First-principles data

ωB97M-V//ωB97X-D3(BJ) predicts that the reactant complex of the gas-phase oxidative addition Cu(acac) + CH3OH → CuH(CH3O)(acac) (singlet; acac: acetylacetonate) (remark: not checked against measurements) has a H(298 K) − ΣH(free reactants, 298 K) of -70.9 kJ mol⁻¹.
PBE0-D3(BJ)//ωB97X-D3(BJ) predicts that the product complex of the gas-phase protolysis RuOF4 + (CH3)3CNH2 → RuO((CH3)3CNH)F3 + HF (singlet state) (remark: not checked against measurements) has a H(298 K) − ΣH(free reactants, 298 K) of -145.8 kJ mol⁻¹.